{"compound": "clean (111) surface of copper", "system": "reaction Hf(MeCp)2Me2 → C14H19Hf* + H* (by C-H scission; Hf(MeCp)2Me2 = dimethylbis(methylcyclopentadienyl)hafnium) at a full inhibitor layer of butanethiol (bound by BuSH → C4H9S* + ½ H2; 6.1 per nm²), less one molecule per cell,, in-plane cell area 1.48 nm², pressure of the gas 10 Pa", "method": "transition-state theory on r2SCAN+rVV10", "remark": "not checked against measurements; a product has no bond to the surface, and might desorb; an unconfirmed saddle; assumes that the H is carried off; with estimated vibrations", "log10 of the net turnover frequency in s⁻¹ at 150 °C, neglecting competing reactions": -26.5, "log10 of the net turnover frequency in s⁻¹ at 250 °C, neglecting competing reactions": -21.6, "log10 of the net turnover frequency in s⁻¹ at 350 °C, neglecting competing reactions": -18.1}
{"compound": "hydroxylated monoclinic HfO2(-111), with 2.3 terminal OH and 2.3 bridging OH per nm²", "system": "reaction O-H* + HfCl4 → O-HfCl3* + HCl at a full inhibitor layer of aniline (bound by aniline + OH* → C6H6N* + H2O; 4.6 per nm²), less one molecule per cell,, 1.31 nm² cell, gas at 10 Pa", "method": "transition-state theory on optB88-vdW//r2SCAN+rVV10", "remark": "not checked against measurements; with estimated vibrations", "log10 of the net turnover frequency in s⁻¹ at 150 °C, neglecting competing reactions": -5.6, "log10 of the net turnover frequency in s⁻¹ at 250 °C, neglecting competing reactions": -4.8, "log10 of the net turnover frequency in s⁻¹ at 350 °C, neglecting competing reactions": -4.2}
{"compound": "methylated amorphous SiO2 with 2.8 × 10¹⁴ Si-CH3/cm² and 1.4 × 10¹⁴ OH/cm² (SiOCH model)", "system": "reaction O-H* + CoCp(CO)2 → O-Co(CO)2* + CpH (CoCp(CO)2 = dicarbonyl(cyclopentadienyl)cobalt) at a full inhibitor layer of acetic acid (bound by AcOH + OH* → C2H3O2* + H2O; 0.7 per nm²), in-plane cell area 1.45 nm², pressure of the gas 10 Pa", "method": "transition-state theory on HSE06-D3(BJ)//r2SCAN+rVV10", "remark": "not checked against measurements; one patch of a glass that a learned potential made; the slab may have a lower form; with estimated vibrations", "log10 of the net turnover frequency in s⁻¹ at 150 °C, neglecting competing reactions": -24.9, "log10 of the net turnover frequency in s⁻¹ at 250 °C, neglecting competing reactions": -20.4, "log10 of the net turnover frequency in s⁻¹ at 350 °C, neglecting competing reactions": -17.2}
{"compound": "clean TiN(100)", "system": "reaction C2H5* → C2H4 + H* at a full inhibitor layer of iodoethane (bound by EtI → C2H5* + I*; 1.7 per nm²), 1.78 nm² supercell", "method": "transition-state theory on r2SCAN+rVV10", "remark": "this method missed its lab check on layers' densities and losses; the loss may only thin the layer", "log10 of the net turnover frequency in s⁻¹ at 150 °C, neglecting competing reactions": -2.4, "log10 of the net turnover frequency in s⁻¹ at 250 °C, neglecting competing reactions": 1.0, "log10 of the net turnover frequency in s⁻¹ at 350 °C, neglecting competing reactions": 3.1, "log10 of the net turnover frequency in s⁻¹ at 450 °C, neglecting competing reactions": 4.5}
{"compound": "clean (110) surface of tungsten", "system": "reaction MoO2Cl2 → MoO2Cl* + Cl* at a full inhibitor layer of butanethiol (bound by BuSH → C4H9S* + ½ H2; 6.1 per nm²), in-plane cell area 1.48 nm², pressure of the gas 10 Pa", "method": "transition-state theory on r2SCAN+rVV10", "remark": "not checked against measurements; from a constrained structure, not a true saddle; the adsorbed precursor is ionized, so this holds only at about one per cell; the inhibitors move aside, over an unknown barrier; the top may be a constrained point on the way into the layer; with estimated vibrations", "log10 of the net turnover frequency in s⁻¹ at 250 °C, neglecting competing reactions": -17.1, "log10 of the net turnover frequency in s⁻¹ at 400 °C, neglecting competing reactions": -13.4, "log10 of the net turnover frequency in s⁻¹ at 550 °C, neglecting competing reactions": -11.0}
{"compound": "clean (0001) surface of ruthenium", "system": "reaction Ru(tmm)(CO)3 → C7H5O3Ru* + H* (by C-H scission; Ru(tmm)(CO)3 = tricarbonyl(trimethylenemethane)ruthenium) at a full inhibitor layer of 1-octanethiol (bound by OctSH → C8H17S* + ½ H2; 5.7 per nm²), less one molecule per cell,, in-plane cell area 1.57 nm², pressure of the gas 10 Pa", "method": "transition-state theory on rev-vdW-DF2//r2SCAN+rVV10", "remark": "not checked against measurements; a higher saddle may lie on the way; assumes that the H is carried off; from a constrained structure, not a true saddle; the inhibitors move aside, over an unknown barrier; the reference layer relaxed to a lower form; the top may be a constrained point on the way into the layer; with estimated vibrations", "log10 of the net turnover frequency in s⁻¹ at 150 °C, neglecting competing reactions": -18.3, "log10 of the net turnover frequency in s⁻¹ at 250 °C, neglecting competing reactions": -15.1, "log10 of the net turnover frequency in s⁻¹ at 350 °C, neglecting competing reactions": -12.9}